{"formula": "Hf-In compound HfIn₂", "case": "thin film exposing the (010) face, approximately 14 Å thick, with Al on the outermost In sites", "xc": "HISS", "D(E) averaged from about 0.2 eV below to about 0.2 eV above EF [states/eV per atom]": 0.272}
{"formula": "Cu-Al compound CuAl₅", "sg": "#123", "case": "(101)-oriented surface, t_film = 5.4 Å", "xc": "PBEsol", "D(E) averaged from about 0.2 eV below to about 0.2 eV above EF [states/eV per atom]": 0.496}